Within r2SCAN, Pt substituting for Pd in Y2RhPd [P4/mmm] (1 in 8) is found to have a substitution energy of -0.8 eV.

A germanium atom occupying a gallium lattice site in GaCu₂Hf₂ [P4/mbm] (sublattice concentration 1/6) was studied in PBEsol, where its substitution energy equals -0.2 eV.

Within LDA, a cadmium atom occupying an indium lattice site in SnIn₂Te [I4̄2d] (sublattice concentration 1/16) (remark: doubtful: it includes the strain energy of another functional's geometry) is found to have a substitution energy of 0.5 eV.

Within MACE-MPA-0 (machine-learned potential), Lu substituting for La in LaCN2F [Cmcm] (1 in 6) is found to have a substitution energy of 0.7 eV.

Within optB86b-vdW, an antimony atom occupying a germanium lattice site (5-fold site) in NiLaGe₃ [I4mm] (sublattice concentration 1/15) (remark: doubtful: it includes the strain energy of another functional's geometry) is found to have a substitution energy of 0.6 eV.

Within r2SCAN, a mercury atom occupying an aluminum lattice site (next to 6 Al, 3 Ta and 3 Ti) in Al₂Ta₂Ti₃C₃ [R3m] (sublattice concentration 1/8) is found to have a substitution energy of 0.9 eV.

A bismuth atom occupying a germanium lattice site (site 1 of 3) in Ge₅Si₇ [P2] (sublattice concentration 1/10) was studied in AM05 (remark: doubtful: it includes the strain energy of another functional's geometry), where its substitution energy equals 1.4 eV.

A magnesium atom occupying an indium lattice site (site 7 of 7) in AlIn₇Sb₈ [P1] (sublattice concentration 1/14) was studied in HSE06 (remark: doubtful), where its substitution energy equals 0.3 eV.

Within BLYP, a magnesium atom occupying a barium lattice site (next to 8 Ba, 4 Ca and 2 Sr) in CaSrBa₂ [P4mm] (sublattice concentration 1/16) (remark: doubtful: it includes the strain energy of another functional's geometry) is found to have a substitution energy of 0.2 eV.

A mercury atom occupying an indium lattice site in In₃Rh₂La₃ [P31m] (sublattice concentration 1/9) was studied in PBEsol, where its substitution energy equals -0.1 eV.

A silicon atom occupying a germanium lattice site in Ir₂LaGeP [Cmme] (sublattice concentration 1/6) was studied in r2SCAN, where its substitution energy equals -0.5 eV.

A tungsten atom occupying a titanium lattice site in TaTi₄N₄ [I4/m] (sublattice concentration 1/16) was studied in SCAN+rVV10 (remark: doubtful: it includes the strain energy of another functional's geometry), where its substitution energy equals 3.1 eV.

An antimony atom occupying a phosphorus lattice site (next to 2 Hf and 4 Zr) in Zr₃HfP₄ [Pm3̄m] (sublattice concentration 1/16) was studied in LDA (remark: doubtful: it includes the strain energy of another functional's geometry), where its substitution energy equals 2.2 eV.

I substituting for Se (site 2 of 4) in In5Ga3Se4S4 [P1] (1 in 8) was studied in vdW-DF3-opt2 (remark: doubtful: it includes the strain energy of another functional's geometry), where its substitution energy equals 0.9 eV.

Se substituting for B (9-fold site) in Ta3B4 [Immm] (1 in 20) was studied in r2SCAN, where its substitution energy equals 6.4 eV.

Within r2SCAN, Te substituting for S (7-fold site) in Na2PtS2 [Cmc21] (1 in 12) is found to have a substitution energy of 0.9 eV.